{"formula": "the reaction Rh(MeCp)(chd)* + O* → Rh(cyclo[C(CH2)CHCHCHCH])(chd)* + OH* on Rh(211)", "case": "chd: 1,3-cyclohexadiene", "xc": "optB88-vdW//rev-vdW-DF2", "remark": "the same calculation in rev-vdW-DF2 missed its lab check", "ETS − EIS, with the reactants adsorbed separately as the initial state [eV]": 1.00}